First-principles data

compound & space group & case & method & remark & result \\
\hline
the aqueous cleavage of the Ga-O bond of GaCl2(H2O)-OGa(OH)2(H2O) (a cluster model of Ga2O3) by HCl & - & 3 further explicit waters, etchant at 1 mol/L, its parts already together, a path on which the metal first binds the new group & LC-ωPBE-D3(BJ)/SMD//B3LYP-D4 & this method missed its lab check; includes the metal's uptake of water; the metal may hold too few waters; forms with a further bridge, which can be much lower, were left out & Gibbs free energy of the reactant complex relative to the separated reactants at 25 °C -28.5 kJ/mol; Gibbs free energy of the first transition state (Ga-Cl bond formation) relative to the separated reactants at 25 °C 4.0 kJ/mol; Gibbs energy with respect to the infinitely separated reactants of the intermediate with the bond intact and a new group other than water coordinated to the metal at 25 °C -35.7 kJ/mol; ΔG(isolated reactants → transition state 2) for cleavage of the Ga–O bond at 25 °C 3.1 kJ/mol; ΔG of the product complex vs. separated reactants (25 °C) -23.6 kJ/mol \\
1H-MoSe$_{2}$ monolayer, free-standing, with one top-side Se point vacancy and one Re atom & - & - & RPBE on r2SCAN+rVV10 geometries & the same calculation in r2SCAN+rVV10 missed its lab check; the top is a crossing of two electronic states & transition-state energy relative to the isolated atom, for passage through the sheet -0.49 eV; transition-state energy for passing through the sheet, relative to an adatom on the pristine sheet 0.08 eV \\
zinc blende BeO doped with 8.33% Zn on the cation sites & - & relaxed lattice parameters and positions (zero stress), one Be$_{44}$Zn$_{4}$O$_{48}$ SQS, no configurational averaging & HSE06 on r2SCAN+rVV10 geometries & not checked against measurements & total energy relative to the wurtzite structure 12.6 meV per formula unit \\
C & Fd-3m & Na$_\text{C}$ defect, charge 0, spin 3/2, about Td symmetry, nucleus: C with 4 C at 1.48 to 1.55 Å, 1.48 Å from the atom with the most spin, mean of 12 alike & PBEsol on HSE06 geometries & - & isotropic HFCC for ¹³C -5.44 MHz; dipolar part of the ¹³C hyperfine interaction, (A∥ − A$_{iso}$)/2 0.60 MHz; N↑ − N↓ in the atom's Voronoi cell 0.007 electrons \\
SnF$_{4}$(001) slab & - & reaction Sn* + 4 F* + NMe3(g) → Sn vacancy + SnF4(NMe3)(g) at a top Sn atom (originally bonded to 6 F), in-plane supercell area: 1.65 nm2 & RPBE//r2SCAN+rVV10 & not checked against measurements & ΔE$_{rxn}$ per atom removed (overall reaction) 0.57 eV \\
indium zinc oxide (amorphous, 1 In per 1 Zn) & - & In atom (with a share of the trapped electrons; neighbours O at 2.11, 2.11 and 2.18 Å; nearest metal Zn at 2.90 Å; 1.37 Å from the defect) at an O vacancy (charge 0; the missing O was bonded to 2 In and 2 Zn; nearest metals In at 1.4 Å, Zn at 1.7 Å, In at 2.6 Å, Zn at 2.7 Å and Zn at 3.0 Å) & HSE06 on r2SCAN geometries & such values missed their lab check, which had only other elements; a learned potential made the glass; it may ionize in a larger cell & QCC C_Q for In-115 409 MHz; η (EFG) 0.22 \\
amorphous Ga-Zn oxide (Ga:Zn = 2:1) & - & Ga atom (bonded to 4 O; 3.07 Å from the defect) at interstitial H (charge -1; as a hydroxyl; nearest metals Ga at 2.4 Å, Ga at 2.4 Å, Ga at 2.7 Å, Zn at 2.8 Å and Ga at 3.1 Å) & r²SCAN & such values missed their lab check; a learned potential made the glass; metals trap two of the electrons; includes a lasting rearrangement of the glass & quadrupole interaction constant C_Q of the ⁷¹Ga nucleus -7.2 MHz; η (EFG) 0.34 \\
fluorinated anatase TiO$_{2}$(101) with 5.2 terminal and 5.2 bridging F per nm² & - & etch step *TiF2 + HCl(g) → *TiF2-Cl + H (on 1 O) (HCl splitting its H-Cl bond), lateral cell size: 1.16 nm² & HSE06-D3(BJ)//r2SCAN+rVV10 & - & computed band gap of the thin slab before the reaction step, including surface states 4.07 eV; slab HOMO energy vs. vacuum before the reaction step -10.55 eV; lowest unoccupied level of the slab relative to the vacuum level before reaction -6.48 eV; computed E$_{g}$ of the thin slab at the TS, surface states included 2.96 eV; computed E$_{gap}$ (thin slab, incl. surface states, products adsorbed) 2.89 eV \\
H$_{2}$* dissociation to 2 H* on CO/Mo(110) at a coverage of 12.5 CO/nm² & - & periodic surface cell of 1.12 square nanometres & harmonic transition-state theory on rev-vdW-DF2 & this method missed its lab check on clean surfaces' barriers; getting through the layer probably has a higher barrier & log10 of the site-normalized backward rate constant in s⁻¹ at unit coverages, 300 °C -1.5 \\
amorphous Ga-Zn oxide (Ga:Zn = 5:1) & - & Ga atom (bonded to 4 O; 2.42 Å from the defect) at interstitial H (charge -1; as a hydroxyl; nearest metals Ga at 2.3 Å, Ga at 2.4 Å, Ga at 2.6 Å, Zn at 2.7 Å and Ga at 3.1 Å) & r²SCAN & not checked against measurements; a learned potential made the glass; metals trap two of the electrons; without the cell's charged background, about 0.2 eV higher per unit of positive charge; with the core hole its sign may differ & ΔE$_{B}$(Ga 1s, initial state) with respect to the pristine-film Ga average 0.01 eV; change in the atom's initial-state Ga 1s binding energy on introducing the defect -0.22 eV \\
gaseous RuH(CO) & - & name: carbonylhydridoruthenium & binary-encounter-Bethe (BEB) theory on G0W0 levels//ωB97X-D3(BJ) & not checked against measurements & maximum total electron-impact ionization cross section 11.0 Å²; E(σ$_{max}$) for electron-impact ionization 74 eV \\
Sr$_{4}$Ti$_{3}$O$_{10}$ in the Ruddlesden-Popper structure with potassium on strontium sites and tantalum on titanium sites (1 K and 1 Ta in 2 formula units) & - & lowest-energy configuration found, zero stress, space group C2 & GGA-PBEsol & not checked against measurements & lowest zone-centre optical mode frequency (34-atom cell, LO–TO splitting neglected) 54 cm-1; maximum optical phonon frequency at Γ (34-atom cell, LO–TO splitting neglected) 844 cm-1 \\
amorphous In-Ga-Zn-O (In:Ga:Zn = 1:3:6) & - & O atom (bonded to 2 Ga and 2 Zn; 3.06 Å from the defect) at an O vacancy with one H 3.6 Å away (charge -1; as H on metal; the missing O was bonded to 4 Zn; the metals nearest to the vacant site are Zn at 1.6 Å, In at 1.6 Å, Zn at 1.9 Å, Zn at 3.3 Å and Zn at 3.5 Å) & r²SCAN & such values missed their lab check; a learned potential made the glass; metals trap two of the electrons, and in HSE06 such forms are almost never as stable as charge +1; the sign means little, as η is near 1 & ¹⁷O quadrupolar coupling constant C_Q -3.30 MHz; η (EFG) 0.94 \\
bare tetragonal SrTiO3(001), TiO2-ended & - & ordered monolayer of the sulfonic acid C12H26O3S (R-SO3H → RSO3* + H*, R = dodecyl, H* on a surface anion), molecular coverage 4.95 nm⁻², 3 per periodic cell & r2SCAN+rVV10 on rev-vdW-DF2 geometries & this kind of calculation missed its lab check; such changes were mostly too negative & work function shift relative to the uncoated surface, from the vacuum potential step in the absence of band bending -0.08 eV \\
SiO$_{2}$/GaN structure with polar interfaces & - & Si atom (bonded to 3 O at 1.58 to 1.60 Å and 1 H at 1.60 Å; bonded to the added H; 1.9 Å into the amorphous SiO2 from the interface at the Ga face (0001) of GaN) at an O vacancy with added H (charge +1; 0.9 Å into the amorphous SiO2 from the interface at the Ga face (0001) of GaN) in a stack & PBEsol ΔSCF on HSE06 geometries & atoms' shifts narrowly missed their lab check; one small model of the interface; the frozen core made Si's shifts 12% too large in test molecules & Si 2p chemical shift relative to the same atom in the absence of the defect 0.67 eV; contribution of initial-state effects to the silicon 2p XPS shift compared with the same atom without the defect 0.90 eV; final-state (screening) contribution to the Si 2p binding energy shift relative to the same atom in the defect-free structure -0.23 eV \\
α-Al2O3 & R-3c & interstitial W, net spin 2 μB at charge +2 and 1 μB at charge +1 & DD-r2SCAN & such values missed their lab check & ΔE$_{rel}$ at q = +2, initial geometry q = +1 1.16 eV; HR factor, q = +2, starting at the q = +1 geometry 14; ħΩ (charge +2, +2/+1 configuration coordinate) 77 meV; ΔE$_{rel}$ at q = +1, initial geometry q = +2 1.15 eV; HR factor, q = +1, starting at the q = +2 geometry 14; ħΩ (charge +1, +2/+1 configuration coordinate) 77 meV \\
Si$_{32}$P$_{4}$O$_{74}$ model of phosphosilicate glass with one phosphorus atom per eight silicon atoms & - & reaction P-O + HBr → P-Br + H-O of one molecule with one P-O bond, one representative 1.56 Å P–O bond in a 127° P–O–Si linkage, with 4 O ligands on the attacked P and 1 P and 1 Si on the leaving O & rev-vdW-DF2 on r2SCAN+rVV10 geometries & not checked against measurements; the glass is a bond-switching model & pre-reactive complex energy relative to the separated reactants (free molecule and empty glass) -0.18 eV \\
reaction Rh(acac)3* → Rh(acac)2* + acac* on Al/Rh-terminated RhAl(110) & - & acac: acetylacetonate & optB88-vdW//rev-vdW-DF2 & the same calculation in rev-vdW-DF2 missed its lab check; the barrier may be far too high, as the path may not begin at the reactant's lowest pose; DFT didn't follow the whole path & intrinsic activation energy of the surface step, from the adsorbed reactant 0.96 eV \\
freestanding HfO$_{2}$ membrane with (-111) faces and 6 cation layers, derived from the monoclinic P21/c polymorph & - & adsorbate-free, 2 Sc substituted for Hf and 1 O removed per 44 Å² cell, Sc one cation layer below the outermost & one-shot HSE06 on r2SCAN+rVV10 orbitals and geometries & the same calculation in r2SCAN+rVV10 missed its lab check; includes a move of the O vacancy to the surface & dopant segregation energy referenced to the mid-film site, negative when segregation is favored -0.295 eV per Sc \\
substitutional Ti on Ni sites at the NiAl(110)/3C-SiC(111) interface (Si-terminated SiC) & - & solute at its lowest-energy site, one per 1.16 nm², with SiC strained 1.4% and -0.6% to fit a 10:14 surface-cell match at 10.9° rotation & r²SCAN & an idealized interface, with no sites tried inside the SiC & Ti solute Voronoi volume 13.9 Å3 \\
short-circuited HfN(111)/Hf$_{0.5}$Zr$_{0.5}$O$_{2}$(001)/HfN(111) capacitor with a polar Pca2_1 film and Hf-terminated electrodes & - & 8 cation planes thick, ordered alloy, rock-salt HfN strained to fit the film, abrupt single-domain model, polarization counted from cubic fluorite, polarized from bottom to top, with one O moved from the film's outermost layer into the electrode at the bottom interface, one per 79 Å², neutral cell, planes counted from the interface that the polarization points away from & r2SCAN+rVV10 & not checked against measurements; the electrode is strained by up to 5.3%; the film became distorted at an interface & local density of states at the Fermi energy in cation plane 7 0.065 per eV per cation; local density of states at the Fermi energy in cation plane 8 0.40 per eV per cation \\
gas-phase addition Ir(Me-amd)(CO) + CH$_{3}$CH$_{2}$I = Ir(Me-amd)(C$_{2}$H$_{5}$)I(CO) & - & Me-amd: N,N'-dimethylacetamidinate & r2SCAN-D4//ωB97X-D3(BJ) & the same calculation in ωB97M-V missed its lab check on transition metals' reaction enthalpies & enthalpy change from reactants to products at 298 K -254.3 kJ/mol \\
Si & - & Na$_\text{i}$-Au$_\text{Si}$ pair, total magnetic moment 0 μB for q = 0 and 1 μB for q = -1, metastable configuration at q = 0 & HISS & the spin is unsure & mass-weighted atomic displacement between the relaxed 0 and -1 charge states 3.15 amu^½ Å; maximum ionic displacement between the 0 and -1 charge states 0.21 Å \\
gas-phase reaction MoOCl4 + Si(OSiH3)3 → MoCl4 + Si(O)(OSiH3)3 & - & second reactant: a molecular model of an E′ centre, which is a threefold Si with an unpaired electron; surface modeled: silica & ωB97X-D3(BJ) & the pair has a much lower bound form, so the molecule may stay on the site instead & reaction entropy change ΔS at 298 K and a pressure of 1 bar 24.2 J/(mol K) \\